Calculated properties

Formula	Space group	Theory	Result	experiment
orthorhombic strontium azide	Fddd	DFT (r2SCAN)	E_above_hull 60 meV/atom; cohesive energy 4.59 eV/atom; ρ 2.73 g cm⁻³	density 2.73 g/cm³
tetragonal PtVO4	I41md	DFT (r2SCAN)	E_above_hull 37 meV/atom; cohesive energy 5.27 eV/atom; ρ 8.30 g cm⁻³; formation energy per atom including spin-orbit coupling -1.668 eV/atom	-